Computed values

Calculations on Zn4PbS5 (I4/mmm, #139) with PBE (remark: doubtful) yield a DOS within ~0.2 eV of E_F of 0.103 states/eV per atom. With PBE, we obtain for HgLa4ZnSe8 (I-4, #82) a calculated E_gap of 1.45 eV. With PBE, we obtain for TiSnPb2O6 (P4mm, #99) a mean atomic volume of 13.8 A^3/atom. Calculations on MoSnZr2Te8 (P2/m, #10) with rVV10 (remark: not the ground state) yield a calculated E_gap of 0.00 eV. Calculations on ordered Ba0.5Sr0.5F2 (P4/mmm, #123) with PBE (remark: doubtful) yield a reciprocal of the direction-averaged inverse hole effective mass of 3.188 m_0. With LDA, we obtain for WCoPb2S6 (Fm-3m, #225) (external pressure of 8 GPa) a largest single-site spin moment (m_max) of 0.492 μ_B. Calculations on CdMgTe2 (P3m1) with PBE yield an a-axis lattice constant of 4.645 angstrom, a c-axis length of 7.581 angstrom, a mass density of 4.594 g/cm3 and a mean nearest-neighbour distance of 2.835 angstrom. Calculations on Ge2SnSiO8 (Immm, #71) (ε_biax = -2.4% in the (010) plane, all other strains zero) with PBEsol (remark: doubtful) yield a strain energy of 25.05 meV atom⁻¹. With PBE, we obtain for Al4N3P (Pm, #6) (ε_biax = +1.5% in the (001) plane, all other strains zero) a mean nearest-neighbour distance of 1.977 angstrom, a minimum first-shell distance around N of 1.882 angstrom and a maximum first-shell N–neighbour separation r_max of 2.043 angstrom. Calculations on Sr2MgReO6 (Fm-3m) with PBEsol yield a net magnetic moment μ of 0.09 Bohr magnetons per atom. With PBE+U, we obtain for FePdLi2F7 (Imma, #74) a largest single-site spin moment (m_max) of 4.400 μ_B. With PBEsol, we obtain for ordered InP0.5As0.5 (P-4m2, #115) (ε_biax = +2.25% in the (001) plane) a mean atomic volume of 27.1 A^3/atom.